With r2SCAN, we obtain for wurtzite ZnO with In on 4.17% of the cation sites and compensating vacancies on 2.08% of the cation sites (stress-free, one quasi-random Zn45In2O48 cell, lowest unconstrained path found for polarization reversal in 48 formula units) (remark: not checked against measurements) an energy barrier for polarization reversal of 48.4 meV per formula unit.

With LDA, we obtain for wurtzite AlN with Sc on 4.17% of the cation sites (stress-free, one quasi-random Al46Sc2N48 cell, uniform polarization reversal through the layered hexagonal structure) (remark: not checked against measurements) an energy barrier for polarization reversal of 171.1 meV per formula unit and an end-point energy difference of the switching path (final minus initial) at fixed dopant arrangement of 0.0 meV per formula unit.

Calculations on Y-substituted polar orthorhombic Hf0.5Zr0.5O2 with Y on 6.25% of cation sites and 1.56% of the O sites vacant to compensate it (fully relaxed, one Hf15Zr15Y2O63 SQS, uniform switching through the tetragonal P4_2/nmc structure) with PBEsol (remark: not checked against measurements) yield an energy barrier for polarization reversal of 43.9 meV per formula unit, an end-point energy difference of the switching path (final minus initial) at fixed dopant arrangement of 14.9 meV per formula unit and a spontaneous polarization Ps (half the switched charge along c) of 49.4 μC/cm2.

Calculations on wurtzite AlN co-doped with Mg (25% of cation sites) and Zr (25% of cation sites) (σ = 0, Al24Mg12Zr12N48 SQS (one configuration), homogeneous P reversal, wurtzite → h-BN-like → inverted wurtzite) with LDA (remark: not checked against measurements) yield an energy barrier for polarization reversal of 18.9 meV per formula unit, an end-point energy difference of the switching path (final minus initial) at fixed dopant arrangement of -3.2 meV per formula unit and a spontaneous polarization Ps (half the switched charge along c) of 94.2 μC/cm2.

Calculations on polar orthorhombic ZrO2 with Si substituting for 6.25% of the cations ((111) layer, -1% biaxial strain, one quasi-random Zr30Si2O64 structure, lowest polarization-inversion path found with no constraint on the path, 32 formula units) with r2SCAN (remark: not checked against measurements; the path passes a structure below both polar states) yield an energy barrier for polarization reversal of 2.8 meV per formula unit.

With LDA, we obtain for wurtzite-structure AlN with 33.3% of its cation sites occupied by Gd (0% biaxially strained (0001) film, disorder represented by a single Al32Gd16N48 SQS, concerted polarization flip through the flat-layered hexagonal structure) (remark: not checked against measurements) an energy barrier for polarization reversal of 355.1 meV per formula unit and an end-point energy difference of the switching path (final minus initial) at fixed dopant arrangement of 2.3 meV per formula unit.

With r2SCAN, we obtain for polar orthorhombic (Pca21) ZrO2 with Sc on 6.25% of the cation sites and compensating vacancies on 1.56% of the O sites ((111) film at +1% biaxial strain, one quasi-random Zr30Sc2O63 cell, uniform polarization reversal with oxygen crossing the cation planes, through Pbcm) (remark: not checked against measurements) an energy barrier for polarization reversal of 150.0 meV per formula unit, an end-point energy difference of the switching path (final minus initial) at fixed dopant arrangement of -1.0 meV per formula unit and a spontaneous polarization Ps (half the switched charge along c) of 69.1 μC/cm2.

Calculations on Ba-substituted polar orthorhombic HfO2 with Ba on 3.12% of cation sites and 1.56% of the O sites vacant to compensate it ((001) film, +2% biaxial strain, Hf31BaO63 SQS cell, homogeneous polarization switching via the tetragonal phase) with HSE06 on r²SCAN+rVV10 geometries (remark: not checked against measurements; the tetragonal structure is no minimum here, so the path may pass by others) yield an energy barrier for polarization reversal of 59.0 meV per formula unit.